Calculated properties

- TeO2 (Fdd2), -1% uniaxial strain along [010]: HSE06 cell length a 8.329 Å, cell length b 10.23 Å, c 4.549 Å, density ρ 5.468 g/cm3, mean nearest-neighbour distance 1.871 Å, shortest O–X distance (X in the first shell) 1.871 Å [observed: unstrained TeO2 (α (paratellurite), P41212): density 6 g/cm³ (single crystal)]
- GaAlB2N4 (R3m): mBJ hole conductivity effective mass (directional harmonic mean) 0.730 m_e
- lead tetrachloride (I-42m), at 1.5 GPa: HSE06+D3 calculated band gap E_g 3.09 eV
- chalcopyrite zinc silicon nitride, at 2.5 GPa: HSE06 calculated band gap E_g 4.66 eV
- Cs2SiS3 (C2/m): PET-OMAD-S (machine-learned potential) mean atomic volume 32.3 Å3/atom
- WTi2Ge2Si4 (C222): PET-MAD-S 1.6 (machine-learned potential) mean atomic volume 14.2 Å3/atom
- NbW (P2_1/m): PET-OMat-S (machine-learned potential) formation energy -0.03 eV per atom
- Sn4PdCo2 (R-3m), +2.25% biaxial strain in the (0001) plane, other dimensions held: AM05 calculated band gap E_g 0.00 eV
- AlHg3La (I4mm): PBEsol mean atomic volume 23.4 Å3/atom
- CuRhZrMg (F-43m): rSCAN formation energy -0.45 eV per atom
- Al2Sr3As3P (C2), +2.4% uniaxial strain along [100], other dimensions held: PET-OMat-S (machine-learned potential) strain-induced change in total energy 3.823 meV/atom, longitudinal stress in uniaxial tension (+) or compression (−) 1.812 GPa
- V2Pd8NiRu (C2/m), +0.8% uniaxial strain along [010]: r2SCAN DOS near E_F (about ±0.4 eV) 1.056 states/eV per atom, strain-induced change in total energy 0.485 meV/atom, longitudinal stress in uniaxial tension (+) or compression (−) 1.407 GPa